1. La3BiO4Cl4 [I4mm]: DFT (r2SCAN) hole mass (harmonic mean over directions) 1.958 m_e
2. Ba$_2$HfO$_6$Pb [P4/mmm], [001] axis strained by +2.4%, remaining dimensions unchanged: r2SCAN+SOC (remark: doubtful) hole mass (harmonic mean over directions) 0.836 m_e
3. Li$_2$O$_6$TeZr [R3], +1.6% (0001) biaxial strain, out-of-plane dimension fixed: LDA+SOC (remark: doubtful) hole mass (harmonic mean over directions) 2.295 m_e
4. CaO$_6$SnTi$_2$ [P4/mmm]: PBEsol+U (remark: doubtful) hole mass (harmonic mean over directions) 0.783 m_e
5. Zr3TiO8 [I-42m], -1.5% biaxial strain in the (001) plane: DFT (PBE) hole mass (harmonic mean over directions) 1.578 m_e, energy relative to the unstrained cell 7.703 meV/atom, mean in-plane stress, positive in tension -7.396 GPa
6. InLiS$_4$Zn$_2$ [I-42m], at 0.5 GPa: DFT (r2SCAN) hole mass (harmonic mean over directions) 0.490 m_e
7. Mg$_2$Sb$_2$Sr [P-3m1]: PBE+D3(BJ) hole mass (harmonic mean over directions) 0.220 m_e
8. Ba$_2$O$_6$PbZr [P4/mmm]: DFT (PBEsol) (remark: doubtful) hole mass (harmonic mean over directions) 0.843 m_e
9. BGa$_4$InN$_6$ [P3m1]: DFT (PBEsol) hole mass (harmonic mean over directions) 0.571 m_e
10. ScBN2 [P3m1]: rev-vdW-DF2 hole mass (harmonic mean over directions) 1.120 m_e
11. Br$_2$MoO$_2$ [Cc], [001]–[010] shear strain: +1.5%: DFT (r2SCAN) hole mass (harmonic mean over directions) 1.398 m_e
12. AgF$_6$FeK$_2$ [Fm-3m], under uniaxial strain of +2% in the [111] direction: DFT (r2SCAN) (remark: not the ground state; doubtful) hole mass (harmonic mean over directions) 1.425 m_e
13. Al$_4$As$_5$Ga$_4$P$_3$ [Pm], under uniaxial strain of +1.6% in the [010] direction: DFT (r2SCAN) hole mass (harmonic mean over directions) 0.276 m_e
14. MoS$_4$W, two-dimensional crystal: DFT (r2SCAN) hole mass (harmonic mean over directions) 2.419 m_e
15. CaTi4P6O24 [R-3]: PW91 (remark: doubtful) hole mass (harmonic mean over directions) 5.958 m_e
16. PbZnO2 [P4mm], +1.2% uniaxial strain along [110]: mBJ (remark: doubtful) hole mass (harmonic mean over directions) 0.943 m_e
17. AlNO$_4$ [P3$_1$21]: DFT (PBEsol) (remark: doubtful) hole mass (harmonic mean over directions) 5.735 m_e
18. B1 BrNa: DFT (PBE) hole mass (harmonic mean over directions) 0.992 m_e
19. K$_2$NbO$_6$Ta [P4/mmm], [001]–[100] shear strain: +3.6%: DFT (PBEsol) (remark: doubtful) hole mass (harmonic mean over directions) 1.508 m_e
20. zincblende AlP: DFT (PBEsol) hole mass (harmonic mean over directions) 0.344 m_e
21. LiNaO [P6$_3$/mmc]: SCAN hole mass (harmonic mean over directions) 1.567 m_e
22. Al$_2$As$_5$Ga$_4$P [Cm]: DFT (r2SCAN) hole mass (harmonic mean over directions) 0.189 m_e
23. TiZrS4 [P3m1], +1.5% uniaxial strain along [11-20], other dimensions held: WC (remark: doubtful: the gap is so narrow that the bands may be inverted) hole mass (harmonic mean over directions) 0.558 m_e
24. HfS$_4$Zr, two-dimensional crystal: GLLB-SC hole mass (harmonic mean over directions) 0.315 m_e
25. B$_4$N$_3$P [Pmm2]: PBE+D4 hole mass (harmonic mean over directions) 0.449 m_e
26. HfNiO$_3$ [R3c]: DFT (r2SCAN) (remark: doubtful) hole mass (harmonic mean over directions) 4.421 m_e
27. Ga$_6$NP$_5$ [C222]: DFT (PBEsol) hole mass (harmonic mean over directions) 0.205 m_e
28. Cd$_3$Ga$_2$O$_8$Si [Cm]: DFT (r2SCAN) (remark: doubtful) hole mass (harmonic mean over directions) 2.077 m_e
29. GaPSe$_4$ [I-4], -3.6% biaxial strain parallel to (001): GLLB-SC hole mass (harmonic mean over directions) 0.714 m_e
30. Sr3Ti2PbO9 [P4/mmm]: DFT (PBE) hole mass (harmonic mean over directions) 0.565 m_e
31. In$_5$GaAlN$_7$ [R3m]: DFT (r2SCAN) (remark: doubtful: the gap is so narrow that the bands may be inverted) hole mass (harmonic mean over directions) 0.116 m_e
32. O$_5$TiW [Pmn2$_1$]: DFT (PBE) hole mass (harmonic mean over directions) 2.349 m_e